DFT results

Crystal; Symmetry; Case; Theory; Result
(001)-oriented Pt3AuHgIn surface; #12; slab: large; r2SCAN; "r2SCAN-calculated oxygen adsorption energy ΔE_O 2.38 eV; ΔE_ads(OOH) at the r²SCAN level 4.26 eV; ΔE(O*) − ΔE(OOH*) computed with r2SCAN -1.88 eV"
(101)-oriented L10 CoPt surface; -; slab: large; r2SCAN; r2SCAN-calculated oxygen adsorption energy ΔE_O 0.11 eV
(13-1)-oriented Pt3Ag2Au4 surface; #12; slab: large; r2SCAN; "r2SCAN-calculated oxygen adsorption energy ΔE_O 1.34 eV; ΔE_ads(OH) at the r²SCAN level 0.35 eV; ΔE(O*) − ΔE(OH*) computed with r2SCAN 0.99 eV"
Ni3Cu6Ag2Au2Al6; I4/mmm; (001) surface, slab: large; r2SCAN; r2SCAN-calculated oxygen adsorption energy ΔE_O 1.63 eV
(111)-oriented fcc nickel surface; -; -; r2SCAN; r2SCAN-calculated oxygen adsorption energy ΔE_O 0.04 eV
(001)-oriented TaPd3Pt4 surface; #139; -; r2SCAN; "r2SCAN-calculated oxygen adsorption energy ΔE_O 1.23 eV; ΔE_ads(OOH) at the r²SCAN level 3.43 eV; ΔE(O*) − ΔE(OOH*) computed with r2SCAN -2.21 eV"
(0001)-oriented AgPtO3 surface; #148; slab: large; r2SCAN; "r2SCAN-calculated oxygen adsorption energy ΔE_O 3.37 eV; ΔE_ads(OOH) at the r²SCAN level 4.31 eV; ΔE(O*) − ΔE(OOH*) computed with r2SCAN -0.94 eV"
(211)-oriented PdSn2 surface; #205; slab: large; r2SCAN; "r2SCAN-calculated oxygen adsorption energy ΔE_O -0.08 eV; ΔE_ads(CO) at the r²SCAN level -0.72 eV; ΔE(O*) − ΔE(CO*) computed with r2SCAN 0.64 eV"
(0001)-oriented Ta5Au4C3 surface; #166; -; r2SCAN; r2SCAN-calculated oxygen adsorption energy ΔE_O 1.93 eV
(131)-oriented Ni2Pt surface; #63; -; r2SCAN; r2SCAN-calculated oxygen adsorption energy ΔE_O 0.23 eV
(001)-oriented PbLa2Sb2Te3 surface; #129; slab: large; r2SCAN; r2SCAN-calculated oxygen adsorption energy ΔE_O 0.82 eV
NaSc2Ti4Nb4N11; P-3m1; (0001) surface, slab: large; r2SCAN; r2SCAN-calculated oxygen adsorption energy ΔE_O 2.03 eV
(0001)-oriented Sc3Mg2Mo6In4C6 surface; #165; slab: large; r2SCAN; r2SCAN-calculated oxygen adsorption energy ΔE_O -0.26 eV
(111)-oriented PdPtHg2 surface; #123; slab: large; r2SCAN; "r2SCAN-calculated oxygen adsorption energy ΔE_O 1.84 eV; ΔE_ads(OOH) at the r²SCAN level 4.00 eV; ΔE(O*) − ΔE(OOH*) computed with r2SCAN -2.16 eV"
(001)-oriented Fe4Pd5B surface; #8; -; r2SCAN; r2SCAN-calculated oxygen adsorption energy ΔE_O 0.48 eV
(001)-oriented Pd3Au7 surface; #12; slab: large; r2SCAN; "r2SCAN-calculated oxygen adsorption energy ΔE_O 2.36 eV; ΔE_ads(OOH) at the r²SCAN level 4.24 eV; ΔE(O*) − ΔE(OOH*) computed with r2SCAN -1.88 eV"